Calculated properties

crystal & symmetry & system & experiment & method & remark & calculated smallest valence-to-conduction band gap at the same k-point [eV] \\
\hline
Ga2AlNAs2 (010) surface & Cm & slab thickness = 5.6 Å & - & HSE06 hybrid DFT & - & 1.518 \\
SnS2 & Fd-3m & - & SnS2 (CdI2 type (C6), P-3m1): smallest direct gap 2.88 eV (direct transition, optical absorption) & DFT (PBEsol) & - & 1.166 \\
NaBC & P63/mmc & (11-20) surface, 8.4 Å film & - & DFT (PBEsol) & - & 1.237 \\
Ag2ZrCl6 (10-11) surface & R-3 & slab thickness = 10.9 Å & - & r2SCAN meta-GGA & - & 2.788 \\
GaAl4N2P3 (100) surface & I-4m2 & slab thickness = 7.2 Å & - & HISS & - & 1.641 \\
NaBTiO4 & I-4 & - & - & DFT (PBEsol) & - & 4.182 \\
In2ZrF6 & C2/m & (010) surface, 11.6 Å film & - & HSE06 hybrid DFT & - & 4.122 \\
FrCuO & Cmcm & (100) surface, 9.1 Å film & - & HSE06 hybrid DFT & - & 1.530 \\
HCdOF & Pmn21 & - & - & vdW-DF3-opt2 & - & 1.886 \\
BaGaGeH (11-20) surface & P3m1 & slab thickness = 8.6 Å & - & HISS+SOC & - & 1.207 \\
KBrF6 (potassium hexafluorobromate(V)) & R-3m & - & - & HISS+SOC & - & 5.537 \\
tetragonal silver tantalate & - & - & - & HSEsol & - & 3.118 \\
O3-sodium titanium disulfide (11-20) surface & R-3m & slab thickness = 6.9 Å & - & HSE06 hybrid DFT & doubtful & 0.564 \\
NaLiTe (100) surface & P4/nmm & slab thickness = 9.0 Å & - & HSE06 hybrid DFT & - & 2.772 \\
Cs2PbF6 (11-20) surface & P-3m1 & slab thickness = 12.8 Å & - & HSEsol & - & 5.555 \\
InAlSbAs (11-20) surface & P3m1 & slab thickness = 13.0 Å & - & HSE06 hybrid DFT & - & 1.401 \\